DFT results

Crystal	Symmetry	System	Method	Result
Cs4SrCaMg2Bi4	Fmm2	-	r²SCAN	unit-cell edge length a 10.66 Å; lattice constant b 10.69 Å; lattice parameter c 18.21 Å; calculated density 4.942 g/cm³; nearest-neighbor distance averaged over all atoms 3.450 Å
Fe1 La1 O6 Ru2	R3, rhombohedral	biaxially strained by +1.2% in the (0001) plane	r²SCAN	unit-cell edge length a 5.478 Å; lattice parameter c 13.51 Å; calculated density 6.994 g/cm³; nearest-neighbor distance averaged over all atoms 2.059 Å; shortest Fe nearest-neighbour distance 2.066 Å; maximum first-shell bond length around iron 2.154 Å
V5Pd	C2/m	-	r²SCAN	unit-cell edge length a 9.424 Å; lattice constant b 3.042 Å; lattice parameter c 5.936 Å; calculated density 7.438 g/cm³; nearest-neighbor distance averaged over all atoms 2.555 Å; interaxial angle β in the conventional cell 108.7 °
Co1 Ge1 Hf1	Pnma, orthorhombic	biaxially strained by +1.5% in the (010) plane	r²SCAN	unit-cell edge length a 6.542 Å; lattice constant b 3.834 Å; lattice parameter c 7.233 Å; calculated density 11.35 g/cm³; nearest-neighbor distance averaged over all atoms 2.488 Å; shortest Co nearest-neighbour distance 2.376 Å
Al1 Bi1 Fe2 O6	P4/mmm, tetragonal	-	r²SCAN	unit-cell edge length a 5.371 Å; lattice parameter c 3.803 Å; calculated density 6.715 g/cm³; nearest-neighbor distance averaged over all atoms 2.057 Å
ordered Cd₀.₈Zn₀.₂S	R3m, rhombohedral	biaxially strained by +2.4% in the (0001) plane	r²SCAN	unit-cell edge length a 4.179 Å; lattice parameter c 49.41 Å; calculated density 4.502 g/cm³; nearest-neighbor distance averaged over all atoms 2.498 Å; shortest Cd nearest-neighbour distance 2.547 Å; maximum first-shell bond length around cadmium 2.555 Å
Ag1 Cu3	C2/m, monoclinic	biaxially strained by -1.2% in the (001) plane	r²SCAN	unit-cell edge length a 8.598 Å; lattice constant b 2.641 Å; lattice parameter c 4.633 Å; calculated density 9.575 g/cm³; nearest-neighbor distance averaged over all atoms 2.564 Å; shortest Ag nearest-neighbour distance 2.623 Å
Bi2 Ca1 Hg2 Na2	R3̄m, rhombohedral	biaxially strained by -1% in the (0001) plane	r²SCAN	unit-cell edge length a 5.173 Å; lattice parameter c 26.90 Å; calculated density 7.233 g/cm³; nearest-neighbor distance averaged over all atoms 3.177 Å; shortest Bi nearest-neighbour distance 3.085 Å; maximum first-shell bond length around bismuth 3.645 Å